First-principles data

α-cristobalite SiO2(101) with 2.4 OSiMe3 and 2.4 OH per nm², C atom (in a molecule with no bond to the surface; bonded to 2 O and C) of intact adsorbed acetic acid, coverage 0.61 per nm²
functional: HSE06 ΔSCF on r²SCAN+rVV10 geometries
remark: not checked against measurements; one of several forms of this termination; at best metastable, as a reacted form is lower; less sure, as electrons probably drifted into a level that the hole pulls down
core-level C 1s binding-energy shift (relative to C bonded to 2 O and C in gaseous AcOH): -1.01 eV

MoCl5 on H-precovered Mo(321) (10.8 H/nm²), A = 1.11 nm²
functional: rev-vdW-DF2
remark: this method missed its lab check on clean surfaces; the layer rearranges into a higher form than its reference, and a lower one may exist; it may split as it lands; an adsorbed state may be short-lived
change in adsorption energy from the clean surface (positive if weaker): 2.09 eV

hydrogen interstitial (H_i) in low-density amorphous InGaZnO4, density 5.24 g/cc, 168-atom model no. 5
functional: r²SCAN + transition-state theory
remark: a learned potential made the glass; the activation energy is too high, to judge by measurements
activation energy of the defect's diffusivity (charge +1, 100 to 400 °C): 0.96 eV
log10 of the diffusivity's Arrhenius prefactor in cm²/s (charge +1, 100 to 400 °C): -2.2

Si(001)-2×1 with adsorbed H on all spectator sites, band of the Si-H stretch of SiH bonded to three Si (2 modes per cell) at the reacting site after the step Cl* + H* → HCl(g) (with one atom from each of two neighbouring top atoms that aren't dimerised (SiH-Cl and SiH-H); each site atom also has an outer H), simulation cell of 2.4 nm²
functional: rev-vdW-DF2
remark: the product may have lower forms
mean length of the stretching bonds: 1.505 Å

gas-phase reaction In(NMe2)3 + H2S → In(NMe2)2(SH) + HNMe2
functional: r²SCAN-D4//PBE0-D3(BJ)
remark: not checked against measurements
reaction enthalpy at 298 K: -90.2 kJ/mol

the gas-phase abstraction Ir(MeCp)(chd) + O → Ir(cyclo[C(CH2)CHCHCHCH])(chd) + OH, chd: 1,3-cyclohexadiene
functional: transition-state theory with Eckart tunneling on ωB97M-V//ωB97X-D3(BJ)
remark: not checked against measurements; a lower saddle may exist
log10 of the reaction probability per collision (100 °C, high-pressure limit): -4.2
log10 of the reaction probability per collision (200 °C, high-pressure limit): -4.0
log10 of the reaction probability per collision (300 °C, high-pressure limit): -3.9
log10 of the reaction probability per collision (400 °C, high-pressure limit): -3.8

O(2×2)/Ru(0001) surface with hcp-site O at 1/4 ML coverage, F atom (in F3S; bonded to S; one of 3 alike) of reacted SF4 (split into F3S (on Ru) and F (on Ru)), coverage 0.99 × 10¹⁴ cm⁻²
functional: r²SCAN ΔSCF on r²SCAN+rVV10 geometries
remark: not checked against measurements; other products may be lower
core-level F 1s binding-energy shift (relative to F bonded to S in gaseous SF4, the mean over its unlike such atoms, after adding the adsorbate-free surface's work function): -2.64 eV
initial-state part of the F 1s shift (relative to F bonded to S in gaseous SF4, the mean over its unlike such atoms, after adding the adsorbate-free surface's work function): 0.52 eV
final-state (screening) part of the F 1s shift (relative to F bonded to S in gaseous SF4, the mean over its unlike such atoms, after adding the adsorbate-free surface's work function): -3.16 eV

WF6 adsorbed on bare Co(0001), coverage 1.19 per nm², intact
functional: rev-vdW-DF2
remark: the same calculation in r2SCAN+rVV10 missed its lab check; partly dissociated, with a bond stretched by over 18%
adsorption energy (negative if bound): -0.26 eV

amorphous-phase HfO2, θ(F) = 6.7 nm⁻², reaction HfCl* + F* + HCl(g) → HfCl2* + HF(g) at a top Hf atom (originally bonded to 5 F and 1 O), cell area 1.19 nm²
functional: RPBE//r²SCAN+rVV10
remark: not checked against measurements; a state may be metastable; one patch of a glass that a learned potential made; the surface is metastable, as it has a lower form
reaction energy of the ligand's uptake: 0.30 eV

amorphous InZnO_x (In/Zn = 1/5), O atom (bonded to 1 In and 3 Zn at 1.96 to 2.20 Å), no defects, quench #2
functional: DFT-r2SCAN
remark: such values missed their lab check; a learned potential made the glass
quadrupole coupling C_Q of ¹⁷O: -1.98 MHz
field-gradient asymmetry η: 0.59

wurtzite GaN with Sr on 12.5% of the cation sites and Hf on 12.5% of the cation sites, stress-free, one quasi-random Ga36Sr6Hf6N48 cell, single domain
functional: DFT-PBEsol
remark: not checked against measurements
piezoelectric constant e33: 0.95 C/m²
piezoelectric constant e31: -0.42 C/m²
piezoelectric constant e15: -0.29 C/m²
piezoelectric constant e31,f of a clamped film: -0.81 C/m²

gaseous Ni(CNMe), name: (methyl isocyanide)nickel
functional: ωB97M-V//ωB97X-D3(BJ)
Ni 3d share of the orbital emptied by vertical ionization: 68 %
Ni 4s share of the orbital emptied by vertical ionization: 29 %
root-mean-square radius of the orbital emptied by vertical ionization: 1.2 Å

isolated slab with 8 metal-atom layers built from bulk ferroelectric Pca21 ZrO2 in the (011) orientation, polar c direction, ε∥ = -3% (biaxial), each 36 Å² cell carrying 1 extra OH⁻ on its positive surface and 1 extra H⁺ on its negative surface
functional: r²SCAN+rVV10
remark: not checked against measurements; it may have no barrier to the lower form; only metastable
mean cation Bader charge in cation layer 7 (counted from the polarization's positive face): 2.68 e
mean cation Bader charge in cation layer 8 (counted from the polarization's positive face): 2.63 e

WSi2 in I4/mmm, Ni on Si's site
functional: optB86b-vdW on r²SCAN geometries
remark: not checked against measurements; may not be converged with the cell's size
solution energy (against bulk Ni and bulk Si): 1.01 eV

gaseous O3, name: ozone
functional: binary-encounter-Bethe (BEB) theory on Hartree-Fock orbitals with an ωB97M-V threshold
remark: not checked against measurements; its ionization threshold is unsure; spin-contaminated
total electron-impact ionization cross section at 200 eV: 3.49 Å²
total electron-impact ionization cross section at 500 eV: 2.30 Å²
total electron-impact ionization cross section at 1000 eV: 1.46 Å²

polar Pca2₁ Hf0.5Zr0.5O2 containing Lu on 6.25% of cation sites together with compensating O-site vacancies on 1.56% of O sites, unstressed, one Hf15Zr15Lu2O63 SQS, uniform polarization inversion, SA-type oxygen displacement across the cation planes, Pbcm structure on the path
functional: DFT-r2SCAN
remark: the same calculation in r2SCAN+rVV10 missed its lab check; real films switch at far lower fields
intrinsic coercive field from the path's steepest slope (forward): 18.1 MV/cm
intrinsic coercive field from the path's steepest slope (backward): 17.0 MV/cm